Calculated properties

formula & case & theory & remark & ν̃_harm [cm⁻¹] \\
\hline
α-cristobalite SiO$_{2}$(101) surface with 4.9 single silanol groups per nm² & band of the antisymmetric N-C stretch of CH3 bonded to N (mixed with the rock of CH3 bonded to N; the lower in wavenumber of 2 such; one mode per cell) at the reacting site after the step O-H* + SiMe2(NMe2)2 → O-SiMe(NMe2)2* + CH4, computational cell 1.6 nm² in area & rev-vdW-DF2 & such values missed their lab check in r2SCAN+rVV10; the product may have lower forms & 1127 \\